DFT results

Formula & Theory & Remark & Defect segregation energy with respect to bulk TiN (negative = bound) [eV] \\
\hline
diffusion of the pair of substitutional O and a vacancy on N sites along the Σ3 (112)[1-10] symmetric tilt grain boundary in rock-salt TiN & r2SCAN meta-GGA & not checked against measurements & -1.15 \\